Calculated properties

[HSE06 hybrid DFT] adatom of In on free-standing pentagonal monolayer PdSe2 (remark: such sites, shapes and spins missed their lab check): height of indium above the surface atomic plane of the 2D layer (charge state 0) = 1.49 angstrom, Bader charge on In (q = 0) = 0.63 e, spin magnetic moment per supercell, charge state -1 = 0.0 μB, In–Se bond length to the nearest neighbor (q = -1) = 2.77 angstrom, height of indium above the surface atomic plane of the 2D layer (charge state -1) = 1.34 angstrom, Bader charge on In (q = -1) = 0.55 e